Q: What does r2SCAN ΔSCF on r2SCAN+rVV10 geometries give for a surface Zn atom (bonded to 3 O, and to O of the adsorbate; 0.1 Å above the adsorbate-free surface's top heavy atom) beside reacted MoO2Cl2 (split into ClMoO2 (on O and Zn) and Cl (on Zn)) on clean wz-ZnO(10-10) surface (surface coverage 0.75 nm⁻²) (remark: its lab check passed, but had no case like this; its calibration, in a metal, may not carry over; other products may be lower)?
A: The Zn 2p3/2 binding energy (referenced to the vacuum level of the adsorbate-free surface, calibrated to one measured line) is 1026.50 eV.

Task: estimate the HSE06 ΔSCF on r2SCAN+rVV10 geometries result for a surface Zn atom (bonded to 3 S, and to N of the adsorbate; 0.2 Å below the adsorbate-free surface's top heavy atom) beside intact adsorbed aniline on bare zinc-blende ZnS(110) (coverage 0.82 per nm²) (remark: its lab check passed, but had no case like this; its calibration, in a metal, may not carry over).
Answer: Zn 2p3/2 binding energy (referenced to the vacuum level of the adsorbate-free surface, calibrated to one measured line) 1027.16 eV

Task: estimate the HSE06 ΔSCF on r2SCAN+rVV10 geometries result for a Zn atom (bonded to 2 C, and to O and Hf of the surface) of intact adsorbed ZnMe2 on OH-terminated m-HfO2(-111) (terminal OH: 2.3 nm⁻², bridging OH: 2.3 nm⁻²) (surface coverage 0.76 nm⁻²) (remark: its lab check passed, but had no case like this; its calibration, in a metal, may not carry over).
Answer: Zn 2p3/2 binding energy (referenced to the vacuum level of the adsorbate-free surface, calibrated to one measured line) 1026.82 eV